We ran RPBE on NbWTi2O8 (Pm) (biaxially strained by -1.5% in the (001) plane) and found that its density of states within about 0.4 eV of the Fermi energy is 0.403 states/eV per atom.

When Cr2AgTe4 (Fd-3m) (biaxially strained by +1% in the (001) plane) is calculated with SCAN, the density of states within about 0.4 eV of the Fermi energy is 0.270 states/eV per atom, the near-EF spin polarization is 22.82 % and the largest atomic spin magnetic moment is 3.213 μ_B.

When Ta2SSe3 (R3m) (biaxially strained by -3% in the (0001) plane) is calculated with PBE+D3(BJ), the density of states within about 0.4 eV of the Fermi energy is 0.634 states/eV per atom, the elastic strain energy is 26.37 meV per atom and the average in-plane stress (tensile positive) is -6.958 GPa.

When ReSeO6 (P6/mmm) (4.5 GPa) is calculated with DFT-PBE (remark: doubtful), the density of states within about 0.4 eV of the Fermi energy is 0.199 states/eV per atom.

When SnZr2WS8 (P3m1) is calculated with GFN1-xTB (tight binding) (remark: doubtful: it relaxed to a cell whose proportions differ from the given one's by over 8%), the density of states within about 0.4 eV of the Fermi energy is 0.368 states/eV per atom.

When InLi3O2 (Cmce) is calculated with DFT-PBEsol, the density of states within about 0.4 eV of the Fermi energy is 0.354 states/eV per atom.

We ran DFT-PBE on SiGe5Sb8 (Pm) and found that its density of states within about 0.4 eV of the Fermi energy is 0.365 states/eV per atom.

When Hf3Mo3C2N4 (P3m1) (+0.75% biaxial strain in the (11-20) plane) is calculated with revPBE, the density of states within about 0.4 eV of the Fermi energy is 0.403 states/eV per atom.

When Ta3NbV2N6 (P321) (biaxially strained by +1.6% in the (0001) plane) is calculated with DFT-PBE, the density of states within about 0.4 eV of the Fermi energy is 0.233 states/eV per atom, the elastic strain energy is 10.52 meV per atom and the average in-plane stress (tensile positive) is 9.867 GPa.

When Mn5Ga3Al2 (C2/m) (treated as non-magnetic) is calculated with DFT (LDA), the density of states within about 0.4 eV of the Fermi energy is 1.772 states/eV per atom.

When ZrTi2FeNi2 (P21/m) (biaxially strained by -1% in the (001) plane) is calculated with DFT (LDA), the density of states within about 0.4 eV of the Fermi energy is 0.756 states/eV per atom.

When ZrTi3Re8 (P3m1) (+2.25% shear strain between [11-20] and [1-100]) is calculated with DFT-PBEsol, the density of states within about 0.4 eV of the Fermi energy is 1.053 states/eV per atom, the elastic strain energy is 1.649 meV per atom and the shear stress is 1.424 GPa.